* Na3Y3Po2Se4 (R3m): r2SCAN+rVV10 formation energy -1.73 eV/atom
* La3In (I4/mmm): r²SCAN formation energy -0.37 eV/atom
* tetragonal NiCuZn$_2$ (P4/mmm, #123): r²SCAN formation energy -0.17 eV/atom
* monoclinic Li$_2$MnAlH$_6$ (P2$_1$/c, #14): r²SCAN formation energy -0.12 eV/atom
* BaAuH3 (P4/mbm): r²SCAN formation energy -0.40 eV/atom
* tetragonal CsK$_2$MnO$_4$ (I-42m, #121): r2SCAN+U formation energy -1.78 eV/atom
* tetragonal Fe$_2$CoAl$_2$ (I4/mmm, #139): r²SCAN formation energy -0.31 eV/atom
* AlSiP3 (Pnma): PBE formation energy -0.34 eV/atom